Simulation summary

We ran RPBE//rev-vdW-DF2 on the reaction cyclo[C(CH2CH3)CH2CH2CH2CH2]* → cyclo[C(CH2CH3)CH2CH2CH2CH]* + H* on Ru(10-11) (remark: not checked against measurements) and found that its ΔE of reaction with adsorbates at infinite separation is -0.50 eV.